DFT results

With r2SCAN+SOC, we obtain for Al7Ir [Pmmm] a density of states N(E) averaged over approximately EF ± 0.2 eV of 0.272 states/eV per atom.
Calculations on Ni3In2Se2 [R-3m] (-2.25% biaxial strain in the (11-20) plane) with optB88-vdW yield a density of states N(E) averaged over approximately EF ± 0.2 eV of 0.524 states/eV per atom.
With PBEsol+SOC, we obtain for HfV2S3Se3 [P3m1] a density of states N(E) averaged over approximately EF ± 0.2 eV of 0.452 states/eV per atom, a maximum local spin moment of 1.130 μ_B and a maximum absolute m_orb over all atomic sites of 0.013 μ_B.
Calculations on YCaSeS [R3m] with DFT-LDA yield a density of states N(E) averaged over approximately EF ± 0.2 eV of 0.334 states/eV per atom and a Fermi velocity averaged over the Fermi surface of 6.518 10⁵ m/s.
Calculations on LaZrAu2Ge2 [P-3m1] with DFT (PBEsol) yield a density of states N(E) averaged over approximately EF ± 0.2 eV of 0.628 states/eV per atom.
With DFT-LDA, we obtain for B2 FeCo [Pm-3m] a density of states N(E) averaged over approximately EF ± 0.2 eV of 0.927 states/eV per atom, a Fermi velocity averaged over the Fermi surface of 3.217 10⁵ m/s, a spin polarization near EF of -64.88 % and a maximum local spin moment of 2.584 μ_B. When it is measured, the ordered moment is 3 μB (CuZn type, for Fe, ordered state).
Calculations on VTiB4 [P6/mmm] with HSE06 hybrid DFT yield a density of states N(E) averaged over approximately EF ± 0.2 eV of 0.244 states/eV per atom.
Calculations on Mo3Ti3Ge2Si [P-62m] with HSE12s yield a density of states N(E) averaged over approximately EF ± 0.2 eV of 0.539 states/eV per atom.
With LAK, we obtain for Sn2Si3C4Ge [P3m1] (uniaxial strain ∥ [11-20]: +1%, transverse dimensions constant) a density of states N(E) averaged over approximately EF ± 0.2 eV of 0.081 states/eV per atom.
Calculations on ScC2 [P6/mmm] with DFT-LDA yield a density of states N(E) averaged over approximately EF ± 0.2 eV of 0.340 states/eV per atom and a Fermi velocity averaged over the Fermi surface of 6.450 10⁵ m/s.
With rev-vdW-DF2, we obtain for Sn2CdAs2 [R-3m] a density of states N(E) averaged over approximately EF ± 0.2 eV of 0.293 states/eV per atom.
With HISS, we obtain for Zr3NbC4 [Pmmm] a density of states N(E) averaged over approximately EF ± 0.2 eV of 0.163 states/eV per atom.
With r2SCAN+rVV10, we obtain for AlAg5 [P4/mmm] (under uniaxial strain of +0.75% in the [100] direction) a density of states N(E) averaged over approximately EF ± 0.2 eV of 0.274 states/eV per atom.
With HSE12s, we obtain for ScGe2InSe5 [P3m1] (in the ScGe2BiSe5 lattice) a density of states N(E) averaged over approximately EF ± 0.2 eV of 0.279 states/eV per atom.
Calculations on SnAgSr [Imm2] with r2SCAN meta-GGA yield a density of states N(E) averaged over approximately EF ± 0.2 eV of 0.326 states/eV per atom, an orientationally averaged unscreened plasma frequency of 2.799 eV and a direction-averaged ρλ of 36.25 10⁻¹⁶ Ω m².
Calculations on Si4GeSn3 [R3m] (-1% biaxial strain in the (0001) plane) with r2SCAN meta-GGA yield a density of states N(E) averaged over approximately EF ± 0.2 eV of 0.174 states/eV per atom, a strain energy Es of 2.048 meV per atom and a mean in-plane stress σ∥ (positive = tensile) of -1.365 GPa.
With DFT-LDA, we obtain for Al2In3Ti3 [P-62m] a density of states N(E) averaged over approximately EF ± 0.2 eV of 0.856 states/eV per atom.
With DFT-LDA, we obtain for Ga3AsSb2 [P3m1] (under an applied pressure of 2 GPa) a density of states N(E) averaged over approximately EF ± 0.2 eV of 0.032 states/eV per atom.
With DFT-LDA, we obtain for MoSbBi [I4/mmm] ((001) in-plane biaxial strain of +1%) a density of states N(E) averaged over approximately EF ± 0.2 eV of 0.576 states/eV per atom.
Calculations on CoWGe [P63mc] (in the NbCoGe lattice) with HSE06 hybrid DFT yield a density of states N(E) averaged over approximately EF ± 0.2 eV of 0.506 states/eV per atom.
Calculations on RhZr2Mg [P4mm] (under uniaxial strain of +1% in the [110] direction) with r2SCAN meta-GGA yield a density of states N(E) averaged over approximately EF ± 0.2 eV of 0.464 states/eV per atom, a Fermi velocity averaged over the Fermi surface of 4.223 10⁵ m/s, a strain energy Es of 0.730 meV per atom and a uniaxial stress (tension positive) of 1.243 GPa.
With WC, we obtain for ZrScSi2As2 [P4mm] a density of states N(E) averaged over approximately EF ± 0.2 eV of 0.522 states/eV per atom.
With DFT-LDA, we obtain for CdRh2Pt [Cmmm] a density of states N(E) averaged over approximately EF ± 0.2 eV of 1.070 states/eV per atom and a Fermi velocity averaged over the Fermi surface of 3.872 10⁵ m/s.
Calculations on VZrTi2Ge2 [P-4m2] ((001) in-plane biaxial strain of -1%) with SG4 yield a density of states N(E) averaged over approximately EF ± 0.2 eV of 0.837 states/eV per atom, a strain energy Es of 2.839 meV per atom and a mean in-plane stress σ∥ (positive = tensile) of -2.735 GPa.
Calculations on Pd3Pt4Si [I4/mmm] with DFT (PBEsol) yield a density of states N(E) averaged over approximately EF ± 0.2 eV of 1.000 states/eV per atom.
Calculations on Ni2B [I4/mcm] (-2.4% uniaxial strain along [001]) with TPSS yield a density of states N(E) averaged over approximately EF ± 0.2 eV of 0.634 states/eV per atom.
With TASK, we obtain for ZnFe2Y3 [P4/mmm] a density of states N(E) averaged over approximately EF ± 0.2 eV of 1.290 states/eV per atom, a spin polarization near EF of -51.16 % and a maximum local spin moment of 2.693 μ_B.
With DFT-LDA, we obtain for Mg3ZnIn2 [P4/mmm] a density of states N(E) averaged over approximately EF ± 0.2 eV of 0.393 states/eV per atom.
With r2SCAN meta-GGA, we obtain for BaSr [P-3m1] a density of states N(E) averaged over approximately EF ± 0.2 eV of 1.535 states/eV per atom, a Fermi velocity averaged over the Fermi surface of 2.137 10⁵ m/s, an orientationally averaged unscreened plasma frequency of 2.012 eV, an intraband plasma energy for polarisation parallel to the basal plane of 2.100 eV, a c-axis Drude plasma frequency of 1.823 eV and a direction-averaged ρλ of 33.04 10⁻¹⁶ Ω m².
Calculations on ScPdNi4 [F-43m] (+3% uniaxial strain along [110], other dimensions held) with HSE06 hybrid DFT yield a density of states N(E) averaged over approximately EF ± 0.2 eV of 0.769 states/eV per atom, a strain energy Es of 8.915 meV per atom and a uniaxial stress (tension positive) of 7.327 GPa.
Calculations on NiPdHf [I4mm] with optPBE-vdW yield a density of states N(E) averaged over approximately EF ± 0.2 eV of 0.700 states/eV per atom and a Fermi velocity averaged over the Fermi surface of 3.664 10⁵ m/s.
Calculations on Ga5IrZr3 [P-62m] with optB88-vdW yield a density of states N(E) averaged over approximately EF ± 0.2 eV of 0.413 states/eV per atom.